First-principles data

Lu2OsB6 (Pbam)
functional: r²SCAN
EFG tensor eigenvalue Vzz for Os: 6.49 ×10²¹ V/m²
EFG asymmetry parameter η at the Os site: 0.80
absolute value of eQV_zz/h at the osmium nucleus: 135 MHz
highest nuclear quadrupole resonance frequency of osmium: 74.4 MHz

Ca3Ge3Mo2O12 (Ia-3d), T = 300 K
functional: r²SCAN+U
median mean free path of heat-carrying phonons: 43 nm
median speed of heat-carrying phonons: 3.4 km s⁻¹
median phonon lifetime (heat-carrying modes): 11 ps

ZnAs (Imm2)
functional: r²SCAN
T_lum (film thickness 10 nm): 46 %

CrRu5Si4 (P4/mmm)
functional: r²SCAN with spin–orbit coupling
Cr orbital moment for magnetization along the c axis: -0.002 Bohr magnetons
m_orb(Cr) for M ∥ a: -0.009 Bohr magnetons

BaCaAuN (Cmcm), 197Au Mössbauer spectroscopy
functional: r²SCAN
quadrupolar splitting for Au: 1.24 mm/s
EFG tensor eigenvalue Vzz for Au: 10.8 ×10²¹ V/m²
EFG asymmetry parameter η at the Au site: 0.73

Ca0.7Si0.3O1.3 on an InP substrate
functional: r²SCAN
remark: a learned potential made the glass; this method failed its lab check
dielectric layer mass density: 2.873 g/cm³
ε_inf (insulator): 2.850

SrCuSeF (P4/nmm), O_F, in the growth environment that most promotes this defect
functional: r²SCAN with HSE06 band edges
defect formation energy E^f for a mid-gap Fermi level: -0.55 eV

Ag3BiO3 (I41), Bi_i, at the chemical potentials of the host's decomposition phases
functional: r²SCAN with HSE06 band edges
remark: further charges may be stable
formation energy in the +3 charge state with the Fermi level at the valence band maximum: 0.35 eV

V5W4Fe (P4/mmm)
functional: r²SCAN
Ranganathan–Ostoja-Starzewski anisotropy index: 0.54

film of Sr2Ta2O7(010) [Cmcm] on Au2O3(110) [Fdd2]
functional: r²SCAN+rVV10
interface separation energy: 1.20 J/m^2
interfacial dipole: -1.06 eV

Sr4AuIn3 (P4/mmm)
functional: r²SCAN
EFG tensor eigenvalue Vzz for Au: -4.69 ×10²¹ V/m²
EFG asymmetry parameter η at the Au site: 0.00
absolute value of eQV_zz/h at the gold nucleus: 62.1 MHz
highest nuclear quadrupole resonance frequency of gold: 31.0 MHz

Sr2IrCu3Ge4 (P-4m2), 193Ir Mössbauer spectroscopy
functional: r²SCAN
quadrupolar splitting for Ir: -0.94 mm/s
EFG tensor eigenvalue Vzz for Ir: -6.08 ×10²¹ V/m²
EFG asymmetry parameter η at the Ir site: 0.00

PtGeS (Pca21)
functional: GW (G₀W₀@r²SCAN)
theoretical band-gap energy: 1.29 eV

FeAl5 (I4/mcm)
functional: r²SCAN
mean Bader charge on iron atoms: -4.56 e

SrCu2O2 (I41/amd), geometry optimized with r2SCAN
functional: G₀W₀@r²SCAN
theoretical band-gap energy: 3.25 eV
observed: band gap 3.2 eV (p-type)

VFeRh2 (I4/mmm)
functional: r²SCAN with spin–orbit coupling
Fe orbital moment for magnetization along the c axis: 0.055 Bohr magnetons
m_orb(Fe) for M ∥ a: 0.050 Bohr magnetons